Compound & Case & Functional & Remark & Isotropic ¹¹⁵In hyperfine coupling [MHz] & Principal ¹¹⁵In hyperfine value (smallest in size) [MHz] & Principal ¹¹⁵In hyperfine value (middle in size) [MHz] & Principal ¹¹⁵In hyperfine value (largest in size) [MHz] \\
\hline
amorphous InGaZnO4 with a low mass density of 5.24 g cm⁻³ & In atom (neighbours O at 2.09, 2.10, 2.15, 2.29, 2.29 and 2.43 Å; nearest metal Zn at 2.98 Å; 4.87 Å from the defect) at an O vacancy holding one H (charge 0; as H on metal; the missing O was bonded to 2 Ga and 1 Zn; nearest metals Ga at 1.8 Å, Ga at 2.0 Å, Zn at 2.3 Å, In at 3.4 Å and In at 3.9 Å) & LAK on r2SCAN geometries & not checked against measurements; a learned potential made the glass; it may ionize in a larger cell; the isotropic part lacks core polarization; this form is never the stable one in HSE06 & 92.0 & 89.0 & 89.0 & 96.0 \\